{"formula": "Sc5ZrZn4", "sg": "P4/mmm", "xc": "DFT-r2SCAN", "elastic stiffness constant C11 [GPa]": 124, "elastic stiffness constant C12 [GPa]": 53.5, "elastic stiffness constant C13 [GPa]": 62.5, "elastic stiffness constant C33 [GPa]": 112, "elastic stiffness constant C44 [GPa]": 71.8, "elastic stiffness constant C66 [GPa]": 62.0}
{"formula": "SrCa₆Mg₂", "sg": "C2/m", "xc": "DFT-r2SCAN", "elastic stiffness constant C44 [GPa]": 16.0, "elastic stiffness constant C55 [GPa]": 11.2, "elastic stiffness constant C66 [GPa]": 16.1, "elastic stiffness constant C15 [GPa]": -7.8, "elastic stiffness constant C25 [GPa]": -0.4, "elastic stiffness constant C35 [GPa]": 7.7}
{"formula": "ThZn₂", "sg": "P6/mmm", "xc": "DFT-r2SCAN", "elastic stiffness constant C11 [GPa]": 156, "elastic stiffness constant C12 [GPa]": 51.1, "elastic stiffness constant C13 [GPa]": 66.7, "elastic stiffness constant C33 [GPa]": 79.4, "elastic stiffness constant C44 [GPa]": 29.7}
{"formula": "Mn₄Ni₅Zn", "sg": "P4/mmm", "xc": "DFT-r2SCAN", "elastic stiffness constant C11 [GPa]": 202, "elastic stiffness constant C12 [GPa]": 148, "elastic stiffness constant C13 [GPa]": 121, "elastic stiffness constant C33 [GPa]": 211, "elastic stiffness constant C44 [GPa]": 123, "elastic stiffness constant C66 [GPa]": 128}
{"formula": "NiRuGa₂", "sg": "Fm3̄m", "xc": "DFT-r2SCAN", "elastic stiffness constant C11 [GPa]": 252, "elastic stiffness constant C12 [GPa]": 175, "elastic stiffness constant C44 [GPa]": 93.4}
{"formula": "Mn₆Ga₅", "sg": "P6₃/mmc", "xc": "DFT-r2SCAN", "elastic stiffness constant C11 [GPa]": 172, "elastic stiffness constant C12 [GPa]": 48.7, "elastic stiffness constant C13 [GPa]": 33.8, "elastic stiffness constant C33 [GPa]": 173, "elastic stiffness constant C44 [GPa]": 60.1}
{"formula": "La₂YAs₂", "sg": "P4/mbm", "xc": "r2SCAN+rVV10", "elastic stiffness constant C11 [GPa]": 113, "elastic stiffness constant C12 [GPa]": 56.3, "elastic stiffness constant C13 [GPa]": 42.2, "elastic stiffness constant C33 [GPa]": 120, "elastic stiffness constant C44 [GPa]": 45.1, "elastic stiffness constant C66 [GPa]": 38.6}
{"formula": "FeCo4Al", "sg": "C2/m", "xc": "DFT-r2SCAN", "elastic stiffness constant C44 [GPa]": 153, "elastic stiffness constant C55 [GPa]": 117, "elastic stiffness constant C66 [GPa]": 157, "elastic stiffness constant C15 [GPa]": -43.9, "elastic stiffness constant C25 [GPa]": 0.4, "elastic stiffness constant C35 [GPa]": 50.6}